{"compound": "F-Si(100)(2×1) with one Si-F bond on each dimer atom", "system": "one impact of a neutral 50 eV Ar atom, incident at 55° from the normal, on a line that passes 1.84 Å from F 1.5 Å above the top and 1.23 Å from F 1.5 Å above the top, slab at 0 K, at the moment of the greatest force on the projectile", "method": "DFT (r2SCAN)", "remark": "not checked against measurements; one trajectory, not a mean", "potential energy relative to the slab at rest and the projectile at infinity [eV]": 12.17}